1. splitting of CH3C(C)CHC(CH3)CO* into co-products CH3C(C)CHCCH3* and CO* on the (0001) face of ruthenium: RPBE//rev-vdW-DF2 activation energy (E_a) relative to the adsorbed reactant state 0.90 eV
2. a-InGaZnO4 (cooling rate 270 K/ps), Zn atom (bonded to 4 O; 2.77 Å from the defect) at an O vacancy holding one H (charge +1; as H on metal; the missing O was bonded to 1 Ga and 3 Zn; nearest metals Ga at 1.8 Å, Zn at 2.1 Å, Zn at 2.3 Å, Zn at 2.8 Å and Zn at 2.9 Å): LAK on r2SCAN geometries (remark: such values missed their lab check; a learned potential made the glass) ⁶⁷Zn quadrupolar coupling constant C_Q 35.3 MHz